Computed values

Formula; Space group; System; Method; Remark; Result
interstitial H in amorphous In-Ga-O with an In/Ga atomic ratio of 1/5; -; model 4 (180 atoms/cell), Fermi level at E_C, reservoir ½H₂; DD-PBE0; "a learned potential made the glass; not checked against measurements"; "formation energy E^f[X^q] of the lowest-energy site, q = +1 -0.08 eV; ΔE_f(q = -1) at the lowest-energy site, with q = -1 limited to the hydride -0.53 eV"
amorphous InGaZnO₄ quenched at 3 K/ps; -; "Ga atom (bonded to 4 O; 2.64 Å from the defect) at interstitial H (charge -1; as H on metal; nearest metals Ga at 1.6 Å, Zn at 1.8 Å, Zn at 2.5 Å, Ga at 2.6 Å and Zn at 2.7 Å)"; HSE06 on r²SCAN geometries; "such values missed their lab check; a learned potential made the glass; usually not the lowest form at this charge"; ⁷¹Ga C_Q 24.3 MHz
gas-phase reaction Sc(Me-amd)3 → ScH(Me-amd)2 + CH3NC(CH3)NCH2; -; Me-amd: N,N'-dimethylacetamidinate; RPBE//PBE0-D3(BJ); not checked against measurements; ΔH_rxn at 298 K 250.4 kJ mol⁻¹
Ir; Fm3̄m, #225; freestanding 0.27 nm thick membrane with (110) surface orientation, made, 2-atomic-layer film with current flowing along [001] at 300 K; PBEsol on rescaled r²SCAN geometries; not checked against measurements; "Sharvin conductance per width G_Sh/W at a Fermi-level offset of -0.2 eV 4.68 G₀/nm; Sharvin conductance per width G_Sh/W at a Fermi-level offset of -0.1 eV 4.45 G₀/nm; Sharvin conductance per width G_Sh/W at a Fermi-level offset of +0.1 eV 5.06 G₀/nm; Sharvin conductance per width G_Sh/W at a Fermi-level offset of +0.2 eV 5.45 G₀/nm"
SiFI₂/NiSi(111) with mixed Ni/Si termination; -; -; rev-vdW-DF2; this method missed its lab check; formation energy relative to HF(g), SiH₄(g), HI(g) and H₂(g) -4.01 eV
α-cristobalite SiO₂(101) surface with 4.9 NH₂/nm²; -; "band of the C-C stretch of CH3 bonded to C (mixed with the N-C stretch of CH3 bonded to N; 2 modes per cell) at the reacting site after the step N-H* + Hf(NEtMe)4 → N-Hf(NEtMe)3* + HNEtMe, cell area 1.6 nm²"; rev-vdW-DF2; "one of several forms of this termination; the product may have lower forms"; average bond length for the stretching mode 1.526 Å
HfN; Fm3̄m, #225; Si diffusion via vacancies, substitutional on the Hf site, paired with a Hf vacancy, chemical potentials limited by the elemental phases or spontaneous vacancy formation, competing compounds neglected; r²SCAN; "this method missed its lab check; diffusion in real samples may be far faster"; "diffusion activation energy at the equilibrium vacancy concentration under Hf-rich conditions 4.48 eV; diffusion activation energy at the equilibrium vacancy concentration under N-rich conditions 3.59 eV"
β-Si₃N₄(0001) with 6.0 NH₂/nm² and 6.0 NH/nm²; -; "band of the N-H stretch of NH bonded to Mo and N (mixed with the antisymmetric N-H stretch of hydrogen-bonded NH2 bonded to N; one mode per cell) at the reacting site after the step N-MoF5* + N2H4 → N-MoF4(NHNH2)* + HF (earlier: MoF6 binds at N-H and loses F as HF; one surface proton had also moved), cell area 1.5 nm²"; r²SCAN+rVV10; "such values missed their lab check in r2SCAN+rVV10; the product may have lower forms; rough for a hydrogen-bonded group"; 0→1 transition wavenumber (Morse oscillator estimate) 3336 1/cm
N on O's site in amorphous In-Ga oxide (In:Ga = 2:1); -; at an O site originally bonded to In at 2.08 Å, In at 2.14 Å, In at 2.15 Å, In at 2.40 Å; r²SCAN; "a learned potential made the glass; not checked against measurements, and a related check on crystals missed; one site in one model"; "reaction energy for filling the oxygen vacancy with ½N₂ (charge state 0 → -1, Fermi level at the CBM, negative if favorable) 0.91 eV; reaction energy for filling the oxygen vacancy with ½N₂ (charge state +2 → -1, Fermi level at the CBM, negative if favorable) 1.60 eV"
alpha-Al₂O₃; -; N–N defect pair (N(O)–N(O)), charge 0, atom: N with 1 N at 1.72 Å and 4 Al at 1.89 to 2.18 Å, part of the defect; r²SCAN; -; ground-state q_Bader(N) -1.62 e
N dangling bond (backed by two Si) near the interface of Si₃N₄ on the polar faces of GaN; -; 3.3 Å into the amorphous Si3N4 from interface 2, the N face, (000-1), of GaN against Si3N4, total charge 0, reaction: N• + H2 → N-H + H; r²SCAN+rVV10; "one path at one site in one model; the released atom ends up bonded, not free; more than one step, with one saddle converged; not checked against measurements"; TS energy referenced to the separated reactants, neutral dangling bond and gas-phase H₂ 0.55 eV
H at the Σ3(112)[11̄0] symmetric tilt GB in fcc Cu; -; interstitial dopant, areal concentration 6.39×10¹⁸ m⁻²; PBEsol + Landauer transport; "the same calculation in r2SCAN missed its lab check on pure metals' clean boundaries; the solute changed the boundary's structure; may not be converged"; "change in specific resistance relative to the clean grain boundary 0.158 fΩ m²; resistance-area product 0.262 fΩ m²; average reflection probability R 22.8 %; Landauer–Büttiker conductance per unit area 0.8714 ×10¹⁵ S/m²"
ordered Hf₀.₅Zr₀.₅O₂; Pc, #7; C–Al defect pair (C(O)–Al(Hf)), ordered alloy, lowest-energy configuration for each charge state; r²SCAN; "the supercell may bias an open shell's anisotropy; not checked against measurements"; "slope of the defect formation energy versus biaxial strain in the (001) plane (tensile positive) for charge state 0 -12 meV/%; dE_f/dε (uniaxial stress ∥ [100], tensile ε > 0, q = 0) 32 meV/%"
SiBr₂Cl₂ on a tetragonal MoSi₂(110) surface terminated by both Mo and Si atoms; -; -; detailed balance with unit sticking on r²SCAN+rVV10//rev-vdW-DF2; the same calculation in rev-vdW-DF2 missed its lab check on binding energies; "log10 of the rate constant for desorption in s⁻¹ at 200 °C -4.9; log10 of the rate constant for desorption in s⁻¹ at 300 °C -1.1; log10 of the rate constant for desorption in s⁻¹ at 400 °C 1.4"
dissociation of adsorbed Si₃H₈ to adsorbed SiH₃SiH₂SiH₂ and H on Sc/Si-terminated ScSi(010) (unit cell with c < a < b); -; -; harmonic transition-state theory on RPBE//rev-vdW-DF2; it probably has a faster way to split; "log₁₀ of the forward rate constant k_f (s⁻¹) at 200 °C 12.8; log₁₀ of the forward rate constant k_f (s⁻¹) at 300 °C 12.9; log₁₀ of the forward rate constant k_f (s⁻¹) at 400 °C 13.0; log10 of the reaction probability per incident gas molecule at 300 °C 0.0"
Re2Al; I4/mmm; Re on Al's site paired with one Al vacancy; r²SCAN; "not checked against measurements; uses lower magnetic states in which it wasn't relaxed"; E_b (> 0 is attractive) for Al vacancy and Re on Al's site 0.24 eV